Calculated properties

| Formula | Symmetry | Case | Method | H adsorption energy (HSE06+D4) [eV] |
|---|---|---|---|---|
| SrCa5Cd2O8 (strontium calcium cadmium oxide) | No. 65 | (101) surface plane | the study of adsorption in HSE06+D4 (starting from r²SCAN's structures) | 0.32 |
| Sr7Bi2O12 | R32 | (01-12) surface, slab: large | the study of adsorption in HSE06+D4 (starting from r²SCAN's structures) | -1.83 |